r²SCAN gives the (1 1 1) surface plane of B2 strontium sulfide an ionization potential of 3.90 eV.
r²SCAN predicts that the (10-11) surface of CaMn2As2 (space group P-3m1) has an ionization potential of 3.56 eV.
r²SCAN gives the (21-34) surface plane of O6ScY3 (space group R-3, rhombohedral) an ionization potential of 4.80 eV.
r2SCAN+rVV10 predicts that the (1 0 0) surface plane of defect chalcopyrite cadmium aluminum selenide (space group I-4, tetragonal) has an ionization potential of 6.19 eV.
r2SCAN+rVV10 gives the (1 0 0) surface plane of AcO4V (space group I41/amd, tetragonal) an ionization potential of 6.97 eV.
r²SCAN gives the (3 1 0) surface plane of potassium pentazolate (space group Cmcm, orthorhombic) an ionization potential of 5.38 eV.
r2SCAN+rVV10 predicts that the (11-20) surface plane of CdSeTeZn (space group R3m, rhombohedral) has an ionization potential of 5.67 eV.
r²SCAN gives the (1 1 0) surface plane of ordered GaSb0.5As0.5 (space group I-42d, tetragonal) an ionization potential of 4.92 eV.
r²SCAN gives the (2 0 -1) surface plane of BiSeTe (space group C2/m, monoclinic) an ionization potential of 5.15 eV.
r2SCAN+rVV10 predicts that the (110) surface of chalcopyrite CuAlS2 (space group I-42d) has an ionization potential of 5.68 eV.
r²SCAN predicts that the (11-20) surface of Zn4TeSe2S (space group R3m) has an ionization potential of 5.56 eV.
r2SCAN+rVV10 gives the (1 0 1) surface plane of melilite-type Be2F7LiNa2 an ionization potential of 8.41 eV.
r2SCAN+rVV10 gives the (010) surface of KLuZnTe3 (space group Cmcm) an ionization potential of 3.35 eV.
r2SCAN+rVV10 gives the (1 1 2) surface plane of ordered CdTe0.5S0.5 (space group P-4m2, tetragonal) an ionization potential of 5.76 eV.
r²SCAN predicts that the (0 0 1) surface plane of Al3CuP2Se2 (space group P-4m2, tetragonal) has an ionization potential of 6.08 eV.
r2SCAN+rVV10 gives the (1 0 0) surface plane of GeSSe (space group P21/c, monoclinic) an ionization potential of 6.27 eV.
r2SCAN+U predicts that the (10-12) surface plane of Ni4O9Ta2 (space group P-3c1, trigonal) has an ionization potential of 6.75 eV.
r²SCAN predicts that the (0 0 1) surface plane of GdKS4 (space group P4/nbm, tetragonal) has an ionization potential of 1.34 eV.
r2SCAN+rVV10 gives the (1 0 1) surface plane of BiGaSe3 (space group P21/m, monoclinic) an ionization potential of 5.71 eV.
r²SCAN predicts that the (1 3 1) surface plane of Na3O6SbSr2 (space group C2/m, monoclinic) has an ionization potential of 4.06 eV.
r2SCAN+U gives the (10-14) surface plane of CoGaLa2O6 (space group R-3, rhombohedral) (no spin) an ionization potential of 6.08 eV.
r²SCAN predicts that the (0 1 0) surface plane of GeNaO4Y (space group Pnma, orthorhombic) has an ionization potential of 5.93 eV.
r²SCAN predicts that the (1 0 2) surface plane of HgMgSe4Zn2 (space group I-42m, tetragonal) has an ionization potential of 6.00 eV.
r²SCAN predicts that the (110) surface of YAl3O6 (space group C2/c) has an ionization potential of 7.41 eV.
r²SCAN predicts that the (1 0 0) surface plane of defect chalcopyrite zinc thiogallate has an ionization potential of 6.50 eV.
r²SCAN gives the (010) surface of RbAuS3 (space group C2/c) an ionization potential of 4.68 eV.
r²SCAN predicts that the (1 1 0) surface plane of pyrochlore yttrium dititanate (space group Fd-3m, cubic) has an ionization potential of 5.90 eV.
r²SCAN predicts that the (0 1 0) surface plane of ordered Sc0.25Al0.75N (space group Pmn21, orthorhombic) has an ionization potential of 4.47 eV.
r²SCAN gives the (1 0 2) surface plane of AsOTmZn (space group P4/nmm, tetragonal) (remark: 4f levels left out) an ionization potential of 3.86 eV.
GGA-PBEsol predicts that the (100) surface of InTe (space group I4/mcm) has an ionization potential of 4.64 eV.
r²SCAN gives the (0 0 1) surface plane of roterbärite (BiCuPdSe3) an ionization potential of 5.22 eV.
r²SCAN gives the (0 1 0) surface plane of Mg3S2Se (space group Cc, monoclinic) an ionization potential of 6.56 eV.